Simulation summary

When the (10-10) surface plane of kotulskite (palladium monotelluride) [P63/mmc, No. 194] (14.4 Å thick) is calculated with r2SCAN+rVV10, the computed band gap is 0.00 eV. Experimentally, bulk PdTe (NiAs type, P63/mmc) has a band gap of 0 eV (a metal, no gap).

We ran r2SCAN meta-GGA on orthorhombic Sr-Mg-Ag compound SrMgAg [Pnma, No. 62] and found that its density of states within about 0.4 eV of the Fermi level is 0.548 states/eV per atom.

When BaPb3O4 [Pm] is calculated with WC (remark: doubtful: it includes the strain energy of another functional's geometry), the energy of mixing from PbO and BaO in the Pbcm structure is -37.64 meV/atom.

We ran r2SCAN+D3(BJ)-ATM on a neutral Hf-on-Cu antisite (11-fold site) in hexagonal Sr-Hf-Cu-Al compound SrHfCu4Al2 [P-6m2, No. 187] (32 atoms per supercell, pure elements as reference) and found that its formation energy is 1.85 eV.

When a sheet of TaSn2S4Se2 [Cm] (2 layers) is calculated with HSE06+D3(BJ) (remark: doubtful), the work function is 5.44 eV.

When a neutral O vacancy in CrOF3 [P41] (40-atom cell, from the pure elements) is calculated with r2SCAN meta-GGA, the formation energy is 0.94 eV.

When the (010) surface plane of monoclinic yttrium hafnium nitride Y2Hf2N3 [C2/m, No. 12] (5.0 Å thick) is calculated with r2SCAN meta-GGA, the computed band gap is 0.00 eV.

We ran PET-OMAD-S (machine-learned potential) on monoclinic lanthanum zirconium silicide LaZr7Si4 [C2, No. 5] (middle pair) and found that its interaction energy of the pair (negative for attraction) is -0.186 eV.